melt-quenched amorphous InGaZnO₄ (quench rate 270 K/ps), O atom (bonded to 3 In and 1 Zn; 2.56 Å from the defect) at an O vacancy (charge 0; the missing O was bonded to 1 In, 1 Ga and 2 Zn; nearest metals Zn at 1.7 Å, Zn at 1.7 Å, Ga at 1.7 Å, In at 2.4 Å and In at 3.4 Å) by HSE06 on r2SCAN geometries (remark: such values missed their lab check; a learned potential made the glass; includes a lasting rearrangement of the glass) -> ¹⁷O quadrupole coupling C_Q (eQV_zz/h) 2.11 MHz